When La3Al (Pm-3m) is measured, the density is 5.576 g/cm³ (cubic, X-ray density). GGA-PBEsol gives La3Al [Pm-3m] a ρ_calc of 6.32 g/cm³ and a N(EF) of 1.35 per eV per atom. r²SCAN predicts that PtSbSe [P2_13] has a ρ_calc of 10.08 g/cm³, an energy above the convex hull of competing phases of 22 meV/atom, an energy of cohesion of 4.06 eV/atom and a N(EF) of 0.44 per eV per atom. r²SCAN predicts that Tl2Pd3S4 [Fmmm] has a ρ_calc of 6.96 g/cm³, an energy above the convex hull of competing phases of 19 meV/atom and an energy of cohesion of 3.60 eV/atom. r²SCAN+rVV10 predicts that Rb2AgBr3 [Pnma] has a ρ_calc of 4.24 g/cm³, an energy above the convex hull of competing phases of -11 meV/atom and an energy of cohesion of 3.03 eV/atom. r²SCAN+rVV10 predicts that CaZr(BO3)2 [R-3c] has a ρ_calc of 3.64 g/cm³, an energy above the convex hull of competing phases of 28 meV/atom and an energy of cohesion of 6.98 eV/atom. r²SCAN gives Ra10V6O25 [P-6] a ρ_calc of 6.14 g/cm³, an energy above the convex hull of competing phases of 25 meV/atom and an energy of cohesion of 5.80 eV/atom. r²SCAN+rVV10 gives Tl2ThSnTe4 [Imma] a ρ_calc of 7.41 g/cm³, an energy above the convex hull of competing phases of 16 meV/atom and an energy of cohesion of 3.82 eV/atom. r²SCAN+rVV10 predicts that PtPb [P63/mmc] has a ρ_calc of 15.22 g/cm³, an energy above the convex hull of competing phases of -62 meV/atom, an energy of cohesion of 4.90 eV/atom and a N(EF) of 0.45 per eV per atom. r²SCAN+rVV10 predicts that SrTlIn2 [P4/mmm] has a ρ_calc of 7.69 g/cm³, an energy above the convex hull of competing phases of 106 meV/atom, an energy of cohesion of 2.76 eV/atom and a N(EF) of 0.48 per eV per atom. r²SCAN gives B19 WIr a ρ_calc of 20.99 g/cm³, an energy above the convex hull of competing phases of -26 meV/atom, an energy of cohesion of 7.85 eV/atom and a N(EF) of 0.59 per eV per atom. r²SCAN predicts that TmAgSn [P-62m] has a ρ_calc of 9.60 g/cm³, an energy above the convex hull of competing phases of 20 meV/atom and a N(EF) of 0.13 per eV per atom. r²SCAN predicts that LuTi2O5Cl [Cm] has a ρ_calc of 5.41 g/cm³ and an energy above the convex hull of competing phases of 23 meV/atom. r²SCAN+rVV10 gives Ba3Pb2Se2 [R-3m] a ρ_calc of 6.39 g/cm³, an energy above the convex hull of competing phases of 16 meV/atom, an energy of cohesion of 4.24 eV/atom and a N(EF) of 0.01 per eV per atom. r²SCAN predicts that BeNH (beryllium imide) [Pmn2_1] has a ρ_calc of 1.55 g/cm³ and an energy of cohesion of 4.45 eV/atom. r²SCAN gives MgZn2TeO6 [R3] a ρ_calc of 5.88 g/cm³ and an energy of cohesion of 4.13 eV/atom. GGA-PBE predicts that La6SnSb [Fm-3m] has a ρ_calc of 7.01 g/cm³, an energy above the convex hull of competing phases of 27 meV/atom, an energy of cohesion of 4.46 eV/atom and a N(EF) of 1.32 per eV per atom.